Simulation summary

According to r²SCAN+rVV10, pseudomorphic Nb on Al(100) has a film strain from lattice mismatch, own BCC (100) reference (+ = tensile, − = compressive) of -14.4 % and an epitaxial strain relative to fcc (100) at the same volume per atom (positive = tensile) of -3.9 %.